## rhombohedral Bi₂Te₃
vdW-DF-cx results
density: 7.84 g/cm³
energy above competing phases: -54 meV/atom
expt.: density = 7.73 g/cm³ (tetradymite)